DFT results

Compound  Space group  System  Theory  ⁶⁷Zn quadrupolar coupling constant C_Q [MHz]  N↑ − N↓ in the atom's Voronoi cell [electrons]
wurtzite zinc(II) oxide  P63mc  nitrogen incorporated on the oxygen sublattice complexed with copper incorporated on the zinc sublattice (NO–CuZn), charge 0, spin 1, about C1 symmetry, nucleus: Zn with 3 O at 1.96 Å and 1 N at 2.06 Å, 3.16 Å from the atom with the most spin  PBEsol on HSE06 geometries  11.4  0.057